At the HSE06 on r²SCAN geometries level, an In atom (neighbours O at 2.08, 2.11, 2.17, 2.18, 2.33 and 2.51 Å; nearest metal Ga at 3.18 Å; 3.87 Å from the defect) at interstitial H (charge 0; as H on metal; nearest metals Zn at 1.7 Å, Zn at 1.8 Å, Ga at 2.9 Å, Zn at 3.4 Å and Zn at 3.5 Å) in amorphous phase of InGaZnO₄ (3 K/ps quench) (remark: a learned potential made the glass; this form is never the stable one in HSE06) shows a net s spin on the atom (in its PAW sphere) of -0.004 electrons, a net p spin on the atom (in its PAW sphere) of -0.002 electrons and a net d spin on the atom (in its PAW sphere) of 0.001 electrons.
At the DFT-r2SCAN level, an In atom (neighbours O at 2.03, 2.05, 2.09 and 2.17 Å; nearest metal Zn at 3.01 Å; 3.83 Å from the defect) at an O vacancy (charge +1; the missing O was bonded to 1 In, 1 Ga and 1 Zn; nearest metals In at 2.1 Å, Ga at 2.2 Å, Zn at 2.4 Å, Zn at 3.2 Å and Ga at 3.2 Å) in amorphous multicomponent oxide with In, Ga and Zn cations in a mole ratio of 1:3:6 (remark: a learned potential made the glass; it may ionize in a larger cell; this form is never the stable one in HSE06) shows a net s spin on the atom (in its PAW sphere) of 0.006 electrons, a net p spin on the atom (in its PAW sphere) of 0.002 electrons and a net d spin on the atom (in its PAW sphere) of 0.000 electrons.